ordered In₀.₈Al₀.₂P₀.₄As₀.₆ (No. 8) by r2SCAN+D4+SOC -> reciprocal of the direction-averaged inverse hole effective mass 0.141 m₀
γ-Si3N4 (Fd-3m) by SOGGA (remark: doubtful) -> reciprocal of the direction-averaged inverse hole effective mass 0.756 m₀
MgZn3S2TeSe (Pm) by TASK -> reciprocal of the direction-averaged inverse hole effective mass 0.413 m₀
yttrium silver sulfide (YAgS₂) (No. 10) by r2SCAN -> reciprocal of the direction-averaged inverse hole effective mass 0.446 m₀